## reaction MoCp2Cl2* + H* → MoCp2Cl* + HCl* on Mo(110) precovered with 11.4 H per nm², slab cell with a surface area of 1.75 nm²
RPBE//rev-vdW-DF2 results
remark: a lower path, on which other bonds change too, may exist; the clean surface was searched harder than the layer; only an estimate, as no saddle converged; it binds differently on the clean surface; the clean surface's cell may differ in width; the clean surface's value is doubtful
change in transition-state energy from the clean surface, with both energies relative to the gas: 1.36 eV

## reaction Ru(C6H6)(chd)* → Ru(cyclo[CH2CHCHCHCHCH])(C6H6)* + H* on Ru(10-15) precovered with 1.2 chd per nm², 1.69 nm² cell, chd: 1,3-cyclohexadiene
RPBE//rev-vdW-DF2 results
remark: DFT didn't follow the whole path; the clean surface's value is doubtful
change in transition-state energy from the clean surface, with both energies relative to the gas: 0.78 eV

## scission of surface-bound RhCl(CO) into surface-bound RhCl and CO on Rh(211) predosed with O to 15.0 atoms/nm², slab cell with a surface area of 1.07 nm²
rev-vdW-DF2 results
remark: this method missed its lab check on clean surfaces' barriers; the search may have missed a lower arrangement of the layer; it binds differently on the clean surface
change in transition-state energy from the clean surface, with both energies relative to the gas: 3.74 eV

## reaction Ir(EtCp)(CO)2* → Ir(CO)2* + (EtCp)* on Ir(111) precovered with 5.6 CO per nm², slab cell with a surface area of 1.61 nm²
rev-vdW-DF2 results
remark: this method missed its lab check on clean surfaces' barriers; it binds differently on the clean surface
change in transition-state energy from the clean surface, with both energies relative to the gas: 0.84 eV